Computed values

compound & space group & case & functional & remark & result & experimental value \\
\hline
alpha-tungstic oxide & No. 129 & - & r²SCAN & doubtful: two programs disagree under PBEsol & K0 177 GPa & WO3 (P21/c): bulk modulus = 27 GPa \\
ScZrPtPd & No. 216 & (110) slab, film 4.6 angstroms in thickness & r2SCAN+SOC & doubtful: it includes the strain energy of another functional's geometry & γ_surf 1.29 J/m2 & - \\
LaYLu2O6 & No. 31 & - & HSE & - & onset energy of strong light absorption (abs. coeff. 10/μm) 6.608 eV; optical reflectivity at a wavelength of 589 nm 11.96 %; refractive index at 589 nm 2.057; optical extinction coefficient at a wavelength of 589 nm 0.000; refractive index at 193 nm 2.742; optical extinction coefficient at a wavelength of 193 nm 0.012 & - \\
Ag2CdGeS4 & No. 33 & Ge-site Sn (Sn_Ge), sublattice concentration 1/4 & PET-MAD-S 1.6 (machine-learned potential) & - & substitutional energy -0.04 eV & - \\
Cs2MnF2Cl4 & I4/mmm & neutral Mn vacancy, 36-atom cell & DD-r2SCANH & - & total magnetization of the cell 13 Bohr magnetons; largest local magnetic moment (spin contribution) 3.034 Bohr magnetons & - \\
Nb5B2As & No. 69 & neutral N in an interstitial position (N_i), 32-atom supercell & r2SCAN+SOC & - & near-Fermi-level density of states (DOS, window half-width ≈ 0.4 eV) 0.308 states/eV per atom & - \\
CaCu6As2 & No. 123 & neutral antisite As on the Cu sublattice (As_Cu) (12-fold site), 36-atom supercell & HSEsol & - & near-Fermi-level density of states (DOS, window half-width ≈ 0.4 eV) 0.214 states/eV per atom & - \\
BaPdSn & No. 198 & (001) slab, film 14.2 angstroms in thickness & HSE & doubtful: it includes the strain energy of another functional's geometry & γ_surf 0.76 J/m2 & - \\